Calculated properties

Crystal  Space group  System  Functional  Vacuum work function [eV]
VWAsP  Pmn2$_{1}$  (0 1 0) surface plane, film 11.4 angstroms in thickness  DFT-r2SCAN  4.86
titanium tin oxide (Ti$_{6}$Sn$_{2}$O)  Fm-3m  (1 1 1) surface plane, film 14.3 angstroms in thickness  DFT-PBEsol  4.33
titanium vanadium silicide (Ti$_{2}$VSi$_{2}$)  P4/mbm  (1 0 0) surface plane, film 12.9 angstroms in thickness  DFT-PBEsol  4.09
Ir-Al compound IrAl$_{2}$  P-62m  (10-10) surface plane, film 6.1 angstroms in thickness  TM  4.65
tantalum tungsten molybdenum nitride (TaW$_{2}$MoN$_{4}$)  P-6m2  (11-20) surface plane, film 4.3 angstroms in thickness  DFT-r2SCAN  4.09
Zr-Pd-In compound ZrPdIn$_{2}$  Cmcm  (0 0 1) surface plane, film 3.5 angstroms in thickness  r2SCAN+SOC  4.13
Ba-Zn-In-Ga compound BaZnInGa$_{2}$  Imm2  (1 0 0) surface plane, film 11.3 angstroms in thickness  r2SCAN+SOC  3.48
magnesium cobalt germanide (MgCo$_{4}$Ge$_{6}$)  I-42m  (0 0 1) surface plane, film 4.3 angstroms in thickness  DFT-r2SCAN  5.04
calcium iridium boride (CaIr$_{2}$B$_{2}$)  -  thin film exposing the (010) face, ~9 Å thick, outermost Ca replaced by Gd  HSE12s  4.67
RhPdAs  P4/nmm  (100) surface, 5.8 Å film  DFT-PBEsol  4.78
strontium calcium zinc silicide (SrCa$_{2}$Zn$_{2}$Si$_{2}$)  R-3m  (11-20) surface plane, film 4.2 angstroms in thickness  HSE12s  2.83
niobium tungsten sulfide (NbW$_{4}$S$_{10}$)  Cm  2D slab, 1-layer-thick film  rVV10  5.84